Simulation summary

| compound | symmetry | method | V/N [A^3/atom] |
|---|---|---|---|
| RhAl$_{2}$B | P6$_{3}$/mmc | PBE | 13.1 |